| Formula | Symmetry | System | Method | Result |
|---|---|---|---|---|
| Al<sub>4</sub>Ga<sub>2</sub>PdY | P4/mmm | - | r²SCAN | density of states within about 0.4 eV of the Fermi level 0.215 states/eV per atom |
| AlGe<sub>4</sub>Hf<sub>2</sub> | P-4m2 | substitutional Nb impurity at the Hf site, 1 out of 8 | rev-vdW-DF2 | density of states within about 0.4 eV of the Fermi level 0.267 states/eV per atom |
| Au<sub>4</sub>In<sub>2</sub>SbSn | I4/mmm | substitutional Bi impurity at the Sn site, 1 out of 4 | r²SCAN+SOC | density of states within about 0.4 eV of the Fermi level 0.405 states/eV per atom |
| Cd<sub>2</sub>OTe | I-42d | - | r²SCAN-L | density of states within about 0.4 eV of the Fermi level 0.219 states/eV per atom |
| LaYAgCu | F-43m | Gd substituting for Y, 1 in 8 | PBEsol | density of states within about 0.4 eV of the Fermi level 1.038 states/eV per atom; spin polarisation near the Fermi level -8.27 %; net spin moment of the cell 7.192 μB; largest spin moment on one atom 7.053 μB |
| Co<sub>3</sub>Cu<sub>6</sub>TiZr<sub>2</sub> | Fmmm | - | HSE06 | density of states within about 0.4 eV of the Fermi level 0.256 states/eV per atom; energy of mixing from ZrCoCu2 and TiCoCu2 in the I4/mmm structure 7.703 meV/atom |
| Ti3VC2N2 | P4/mmm | W substituting for V, 1 in 4 | HSE06 | density of states within about 0.4 eV of the Fermi level 0.329 states/eV per atom |
| N<sub>3</sub>Ti<sub>2</sub>Zr | I4/mmm | neutral N vacancy (next to 2 Ti and 4 Zr), calculated in a cell of 30 atoms | PBEsol | density of states within about 0.4 eV of the Fermi level 0.414 states/eV per atom |